DFT results

Crystal  Theory  Remark  Bond dissociation energy (BDE) at 0 K [eV]
gas-phase dissociation YHEt2 → YEt2 + H  CCSD(T)//ωB97X-D3(BJ)  not checked against measurements  3.14